First-principles data

* Sn2CdTeS2 (space group Cmcm): r²SCAN (remark: doubtful: the cell and its end members may not have kept one structure) formation energy referenced to the I4/mmm phases of Sn₂CdS₃ and Sn₂CdTe₃ 58.43 meV atom⁻¹
* Sn4Cd2Te3S3 (space group Amm2): r²SCAN (remark: doubtful: the cell and its end members may not have kept one structure) formation energy referenced to the I4/mmm phases of Sn₂CdS₃ and Sn₂CdTe₃ 65.37 meV atom⁻¹